compound & symmetry & case & theory & remark & result \\
\hline
tetragonal TaAsO$_{5}$ & P4/nmm, #129 & - & GGA-PBEsol & - & shear modulus (Hill average) 65.18 GPa; Young's modulus (Hill average) 168.9 GPa; elastic constant C11 291.1 GPa; elastic constant C12 59.43 GPa; elastic constant C13 85.78 GPa; elastic constant C33 205.0 GPa \\
rhombohedral MgCd$_{2}$ZnS$_{4}$ & R3m, #160 & - & r²SCAN & - & electron effective mass 0.19 electron masses \\
tetragonal TiGeO$_{4}$ & I4$_{1}$/a, #88 & - & GGA-PBEsol & - & volume 9.4 Å³ per atom \\
Rb2NaAuO & P4/mmm & - & MACE-MPA-0 (machine-learned potential) & without LO-TO splitting & highest zone-center phonon 410 cm⁻¹ \\
tetragonal In$_{4}$PAsSb$_{2}$ & I$\bar{4}$, #82 & - & PET-MAD-S 1.6 (machine-learned potential) & without LO-TO splitting & highest zone-center phonon 294 cm⁻¹ \\
trigonal BaLaPt$_{2}$Bi$_{2}$ & P$\bar{3}$m1, #164 & fixed BaLaNi$_{2}$Bi$_{2}$ cell & HSE & without LO-TO splitting & highest zone-center phonon 171 cm⁻¹ \\
rhombohedral BaCdO$_{2}$ & R$\bar{3}$m, #166 & - & r²SCAN & without LO-TO splitting & highest zone-center phonon 422 cm⁻¹ \\
monoclinic Hf$_{2}$SnS$_{4}$TeSe & Cm, #8 & - & LDA & - & density of states within about 0.4 eV of the Fermi level 0.199 states/eV per atom \\
BaCdH2O2F2 & Pm & - & r²SCAN & - & mean distance from the Ba site to its 6 nearest neighbours 2.629 Å \\
pyrite-type GeN$_{2}$ & - & at 15 GPa & AM05 & - & calculated band gap 3.04 eV \\
trigonal SnSi$_{3}$ & P$\bar{3}$m1, #164 & - & HSE & - & calculated band gap 0.47 eV \\
Sc2S2Te & R3m & - & HSE & - & calculated smallest direct gap 1.544 eV \\